PET-MAD-S 1.6+D3(BJ) (machine-learned potential) gives Ga4Al2SbPAs4 (C2, #5) (+2% (001) biaxial strain, out-of-plane dimension fixed) an E(ε) − E(0) of 8.375 meV atom⁻¹ and an average in-plane stress (tensile positive) of 2.806 GPa.

MACE-MPA-0 (machine-learned potential) predicts that ordered Mg0.4Zn0.6O (Imm2, #44) (under biaxial strain of +1.2% in the (010) plane) has an E(ε) − E(0) of 2.384 meV atom⁻¹ and an average in-plane stress (tensile positive) of 2.556 GPa.

GGA-PBE predicts that InAlO3 (R3c, #161) (under biaxial strain of +1.5% in the (0001) plane) has an E(ε) − E(0) of 6.007 meV atom⁻¹ and an average in-plane stress (tensile positive) of 6.263 GPa.

rev-vdW-DF2 predicts that hexagonal BN (under biaxial strain of -0.75% in the (0001) plane) has an E(ε) − E(0) of 3.609 meV atom⁻¹ and an average in-plane stress (tensile positive) of -8.428 GPa.

MACE-MPA-0 (machine-learned potential) predicts that ordered W0.5Mo0.5 (Pmmm, #47) (under biaxial strain of -3% in the (100) plane) has an E(ε) − E(0) of 58.48 meV atom⁻¹ and an average in-plane stress (tensile positive) of -20.15 GPa.

PET-OMAD-S (machine-learned potential) predicts that NaHZnSiO4 (P2_12_12_1, #19) (under biaxial strain of +0.75% in the (100) plane) has an E(ε) − E(0) of 0.594 meV atom⁻¹ and an average in-plane stress (tensile positive) of 1.061 GPa.

MACE-MPA-0+D3(BJ) (machine-learned potential) predicts that In2Ga3AlN6 (Cm) (+2.4% biaxial strain in the (100) plane, other dimensions held) has an E(ε) − E(0) of 14.78 meV atom⁻¹ and an average in-plane stress (tensile positive) of 7.394 GPa.

LDA predicts that Cd5HgSe3Te3 (Cm) (+1% uniaxial strain along [100]) has an E(ε) − E(0) of 0.349 meV atom⁻¹ and a uniaxial stress (tension positive) of 0.401 GPa.